| compound | case | functional | remark | shortest bond from adsorbate Xe to surface Ti [Å] | shortest bond from adsorbate F to surface Ti [Å] |
|---|---|---|---|---|---|
| XeF2 adsorbate on the Ti-terminated face of bare TiN(111) | coverage 1.08 per nm², reacted: split into Xe (on Ti) and 2 × F (on Ti), 2 Xe-F bonds opened | r2SCAN+rVV10 | the slab's magnetism is unchecked; the slab's magnetism is probably much exaggerated | 3.21 | 2.13 |